[rev-vdW-DF2] Au1 Lu3 O6 (P-1) (remark: doubtful: it includes the strain energy of another functional's geometry): formation energy per atom = -2.91 eV/atom
[DFT-PBEsol] Ba1 Ca1 N4 (C2): density of states N(E) averaged over approximately E_F ± 0.4 eV = 0.462 states/eV per atom
[DFT-HSE06] Cd2 Hg1 S1 Se1 Te1 (C2): volume = 29.8 Å³ per atom
[GW (G0W0 from PBE)] Cd3 Mg1 Te4 (P3m1): calculated E_g = 1.78 eV
[PET-OMAD-S (machine-learned potential)] Pd1 Si2 V2 (Immm), using the Ti2PdSi2 cell parameters (remark: without LO-TO splitting): ω_max(Γ) = 490 cm⁻¹
[PET-OMat-S (machine-learned potential)] Ag1 Cu2 Zn1 (P4/mmm): bulk modulus B_0 = 111 GPa
[DFT-PBEsol] Ag1 Al4 Cu1 (P3m1) (remark: doubtful): density of states N(E) averaged over approximately E_F ± 0.2 eV = 0.335 states/eV per atom
[DFT-HSE06] MgLa2TlN (P4/mmm): lowest ω_opt(Γ) (< 0 if imaginary) = 40.12 cm⁻¹
[revTPSS] Al1 Ga1 In2 P2 Sb2 (Cm), biaxial ε_∥ = -0.8%, (010) plane: calculated smallest direct gap = 0.553 eV
[DFT-r2SCAN] AlN (P42/mnm), +2% biaxial strain in the (110) plane: lattice constant a = 5.306 angstrom, lattice parameter c = 3.160 angstrom, density ρ = 3.062 g cm⁻³, average nearest-neighbour interatomic distance = 1.885 angstrom, min. N–1NN distance = 1.876 angstrom, maximum first-shell bond length around nitrogen = 1.928 angstrom; vs measured: unstrained AlN (phase not stated): density = 3.26 g/cm³ (298 K, hexagonal)
[DFT-r2SCAN] N1 Sc3 Zn1 (P63/m) (remark: doubtful): phonon resistivity ρ_ph perpendicular to c at T = 300 K = 71.62 uOhm cm, c-axis resistivity due to electron-phonon scattering at 300 K = 86.69 uOhm cm, λ_ep = 0.160, electronic mean free path at T = 300 K = 7.976 nm
[DFT-HSE06] In4AlPAs4 (Imm2), at 4.5 GPa: volume = 25.1 Å³ per atom
[MACE-MPA-0 (machine-learned potential)] NaLiCd3O4 (Cm): formation energy per atom = -1.32 eV/atom
[DFT-PBEsol] Al4 Co6 Cu1 Ru1 (I4mm): density of states N(E) averaged over approximately E_F ± 0.4 eV = 0.967 states/eV per atom, degree of spin polarisation around E_F = -41.24 %, Voigt–Reuss–Hill shear modulus = 81.94 GPa, Young's modulus (Voigt–Reuss–Hill average) = 214.7 GPa, maximum phonon frequency at Γ (simulation cell) = 400.1 cm⁻¹, largest on-site spin moment = 1.339 Bohr magnetons
[r2SCAN+rVV10] Cr1 Mg1 O2 (P4/mmm) (remark: not the ground state): net magnetic moment μ = 1.00 μB per atom
[SevenNet-l3i5 (machine-learned potential)] Bi3 Br2 Ca6 I1 (C2/m): volume = 34.2 Å³ per atom
[DFT-r2SCAN] TaSi2C3 (P3m1), +2% uniaxial strain along [0001], other dimensions held (remark: without LO-TO splitting): ω_max(Γ) = 764 cm⁻¹
[DFT-PBEsol] Ba3 O7 Ti2 (Fmm2), under an applied pressure of 7.5 GPa (remark: without LO-TO splitting): ω_max(Γ) = 649 cm⁻¹
[mBEEF] Al2 Co3 Zr1 (P4/mmm): density of states N(E) averaged over approximately E_F ± 0.2 eV = 0.497 states/eV per atom
[rVV10] As4 Se5 (P21/m), under an applied pressure of 1.5 GPa: volume = 26.5 Å³ per atom
[DFT-HSE06] Au3 Se4 Ta1 (P-43m): volume = 28.6 Å³ per atom
[HSE12s] Mo1 Nb3 Ru2 (P4/mmm): lowest ω_opt(Γ) (< 0 if imaginary) = 99.89 cm⁻¹
[DFT-HSE06] Mg2 O5 Zn3 (I4/mmm), biaxial ε_∥ = +2%, (001) plane: calculated E_g = 3.28 eV; vs measured: Zn0.6Mg0.4O (alloy, wurtzite, P63mc): optical gap = 4.35 eV (film, 298 K, direct-gap plot, excitonic edge, barrier layer, optical transmittance)
[DFT-HSE06] K2 Mg1 Na2 P4 Zn3 (Fmm2), +2% [100] uniaxial strain: volume = 22.0 Å³ per atom
[DFT-PBEsol] Cd1 Se2 Zn1 (R3m): volume = 25.2 Å³ per atom
[rev-vdW-DF2+SOC] Al2 Mn3 Nb1 (P4/mmm): density of states N(E) averaged over approximately E_F ± 0.2 eV = 0.935 states/eV per atom, largest magnitude of the atomic orbital moment μ_L = 0.042 Bohr magnetons
[WC] Mg2 O2 S2 Zr1 (Cm) (remark: doubtful: it includes the strain energy of another functional's geometry): formation energy per atom = -2.15 eV/atom
[DFT-r2SCAN] Hf4 Pt1 Rh1 (P4/mmm): volume = 18.9 Å³ per atom
[DFT-PBEsol] Ag1 Au3 La2 Si4 (C222): density of states N(E) averaged over approximately E_F ± 0.4 eV = 0.261 states/eV per atom, Voigt–Reuss–Hill shear modulus = 60.23 GPa, Young's modulus (Voigt–Reuss–Hill average) = 154.6 GPa, maximum phonon frequency at Γ (simulation cell) = 423.7 cm⁻¹, energy of mixing ΔE_mix (reference states: LaAg2Si2 and LaAu2Si2, both in space group I4/mmm) = -5.795 meV/atom, Voigt-Reuss-Hill Poisson ratio ν_VRH = 0.284
[DFT-PBEsol] Pd2 Ta1 V1 (P4mm): density of states N(E) averaged over approximately E_F ± 0.4 eV = 0.850 states/eV per atom, maximum phonon frequency at Γ (simulation cell) = 258.8 cm⁻¹, energy of mixing ΔE_mix (reference states: TaPd and VPd, both in space group P4/nmm) = 9.721 meV/atom
[PET-OMat-S (machine-learned potential)] Br1 Cl1 S2 Sn3 (Cm): volume = 32.5 Å³ per atom
[GW (G0W0 from HSE06)] Al1 Ge2 In3 S2 (C2), using the AlIn3Si2S2 cell parameters: calculated smallest direct gap = 1.394 eV